Simulation summary

HfO2 (space group #29), substitutional Al on the Hf site paired with substitutional Ti on the Hf site, charge 0, spin 1/2, about C1 symmetry, nucleus: Hf with 7 O at 2.02 to 2.26 Å, 2.23 Å from the atom with the most spin by PBEsol on HSE06 geometries (remark: a lower, rearranged state exists; the electron may be partly the host's own; the isotropic part lacks core polarization) -> A_iso(¹⁷⁷Hf) -8.37 MHz, ¹⁷⁷Hf anisotropic hyperfine parameter b (A∥ = a + 2b) -0.20 MHz